Simulation summary

We ran r²SCAN+rVV10 with HSE06 band edges on monoclinic Ni5Ge3(001)/hexagonal WS2(0001) (remark: this method failed a lab check: a barrier's change between two metals on one substrate) and found that its electron injection barrier is 0.67 eV and its hole injection barrier is 0.83 eV. We ran r²SCAN+rVV10 on a D8m W5Si3(101)/trigonal AlPO4(10-10) stack and found that its minimum interfacial distance is 1.88 angstrom. We ran HSE06 on substitutional As on the Si site at the C54-TiSi2(111)/Si(001) interface (1.12×10¹⁴ per cm²) (remark: an idealized interface; the same calculation in r2SCAN failed its lab check) and found that its n-type Schottky barrier height is 0.50 eV and its Schottky barrier height to p-type material, φ_Bp is 0.65 eV. We ran r²SCAN+rVV10 on a Pt3Sn(111) coating on ZrO2(110) (polar orthorhombic hafnia type) and found that its interface spacing is 2.22 angstrom. We ran r2SCAN on a crystalline Ta3Hf/a-ZrO2 gate stack, interfacial oxygen 7 nm⁻² (remark: a learned potential made the glass; this method failed its lab check) and found that its effective gate work function φ_m,eff is 3.729 eV. When an In(101) coating on rhombohedral perovskite-type LaAlO3(10−14) is calculated with r²SCAN+rVV10 (remark: this method failed a lab check: a work of adhesion's change between two substrates), the work of separation W_sep is 0.67 J/m2, the min(W_sep, 2γ_metal) is 0.67 J/m2 and the wetting angle is 72 degrees. We ran a dielectric-dependent hybrid + SOC on the interface of Sr0.5Pb0.5Hf0.5Ti0.5O3 with CaHfxTi1−xO3 (x = 0.5) grown on SrTiO3(001) and found that its valence band step from CaHf0.5Ti0.5O3 to Sr0.5Pb0.5Hf0.5Ti0.5O3 is 1.210 eV, its calculated E_g(Sr0.5Pb0.5Hf0.5Ti0.5O3) is 3.354 eV and its calculated E_g(CaHf0.5Ti0.5O3) is 4.915 eV. We ran r²SCAN+rVV10 with HSE06 band edges on hexagonal PtSn(10-10)/rhombohedral AlF3(11-20) (remark: this method failed a lab check: a barrier's change between two metals on one substrate) and found that its electron injection barrier is 1.28 eV and its hole injection barrier is 9.46 eV. When Al0.5Ga0.5As/In0.5Al0.5As0.25P0.75 on GaAs(001) is calculated with HSE06 + SOC, the conduction band step from Al0.5Ga0.5As to In0.5Al0.5As0.25P0.75 is -0.156 eV, the valence band step from In0.5Al0.5As0.25P0.75 to Al0.5Ga0.5As is 0.309 eV, the calculated E_g(Al0.5Ga0.5As) is 1.956 eV and the calculated E_g(In0.5Al0.5As0.25P0.75) is 2.109 eV. When Ru on a ZnSe(110) substrate is calculated with r2SCAN, the specific interfacial energy is 1.84 J/m2. When a tetragonal Si3Ge(112) [diamond structure (110)]/SiC(110) [F-43m] heterostructure is calculated with r²SCAN+rVV10 with HSE06 band edges, the valence band step from SiC to Si3Ge is 1.67 eV and the conduction band step from SiC to Si3Ge is 0.27 eV. When a rhombohedral BaTiO3(11-20)/tetragonal Ba2SnO4(001) heterostructure is calculated with r²SCAN+rVV10 with HSE06 band edges, the valence band step from Ba2SnO4 to BaTiO3 is -1.10 eV and the conduction band step from Ba2SnO4 to BaTiO3 is -1.86 eV.